{"formula": "V2Ni intermetallic", "sg": "Fmmm", "xc": "HSE", "K0 [GPa]": 218}
{"formula": "CsNaAg2Se2", "sg": "P-3m1", "xc": "PET-OMAD-S (machine-learned potential)", "shear modulus (VRH average) [GPa]": 16.78, "Hill-averaged Young's modulus [GPa]": 42.90, "elastic modulus C11 [GPa]": 82.12, "elastic modulus C12 [GPa]": 32.95, "elastic modulus C13 [GPa]": 19.57, "elastic modulus C33 [GPa]": 28.95}
{"formula": "Ta2CrFe intermetallic", "sg": "Fm-3m", "case": "biaxial ε∥ = +3%, (001) plane", "xc": "PET-OMat-S (machine-learned potential)", "lowest optical phonon frequency at Γ (imaginary shown as negative) [1/cm]": 140.4}
{"formula": "zinc nickel oxide (Zn5NiO6)", "sg": "C2/m", "xc": "PET-OMat-S (machine-learned potential)", "average volume per atom [Å3/atom]": 10.1}